According to PBEsol, Sr3MgO4 (Cmmm) has an average ε_∞ of 3.911 and a long-wavelength index of refraction (isotropic average) of 1.978.
At the PBEsol+DMFT level, MgCoB (P4/nmm) shows a theoretical bandgap energy of 0.00 eV.
At the TPSS level, Ga4NP2Sb (P-4m2) shows a mean atomic volume of 19.8 A^3/atom.
According to SCAN, SbRh3 (Pm-3m) ((001)-plane biaxial strain: -2.4%) has a theoretical bandgap energy of 0.00 eV.
At the rVV10 level, Nb3WS8 (C2/m) shows a minimum optical phonon frequency ω_min at the Γ point (imaginary modes negative) of 51.37 cm^-1.
According to PBEsol, Zr2CB (P4mm) has a bulk modulus of 198 GPa.
At the r2SCAN+rVV10 level, WTe2 (tungsten telluride) (P-6m2) (remark: without LO-TO splitting) shows a maximum zone-center phonon frequency (no LO-TO splitting) of 247 cm^-1.
According to PBEsol, FeNi2ZnN (P4/mmm) has an elastic constant C44 of 73.24 GPa, a highest spin moment of any atom of 1.257 μB, a ν_H of 0.320, a longitudinal wave speed c_L in a polycrystal of 6.249 km s⁻¹, a polycrystalline transverse sound velocity of 3.217 km s⁻¹ and a Debye temperature Θ_D from the average sound velocity of 494.4 K.
According to SCAN+rVV10, MnRh (Pm-3m) ((110)-plane biaxial strain: +2.4%) has a net magnetic moment μ of 2.08 μ_B/atom.
According to r2SCAN, Zr6PtIn (Pm-3) has an intrinsic resistivity at 300 K of 91.8 μΩ·cm.
According to PET-OMAD-S (machine-learned potential), ordered GaSe0.5S0.5 (R3m) has a mean atomic volume of 19.6 A^3/atom.
At the HSEsol level, Hf2CrIn (Cmmm) shows a theoretical bandgap energy of 0.00 eV.